DFT results

Crystal	System	Theory	Remark	Magnetization inside the outgoing fragment's atomic spheres at 494.31 fs [Bohr magnetons]	Magnetization inside the outgoing fragment's atomic spheres at 556.88 fs [Bohr magnetons]
amorphous HfO2 (6.7 OH per nm²) after substitution of Cl for OH at 3.3 per nm²	recoil ejection of Hf from the surface, kick along the outward normal to the Hf atom, which has 5 Hf-O and 2 Hf-Cl bonds to the surface and lies 3.39 Å below the highest atom, 1.19 nm² cell at 0 K, one trajectory after a recoil of 15.57 eV, the departing fragment being the kicked atoms with any ligands that hung on them, less any that have broken away	r2SCAN molecular dynamics	may be off, as the trajectory didn't conserve energy well; a learned potential made the glass	0.00	0.00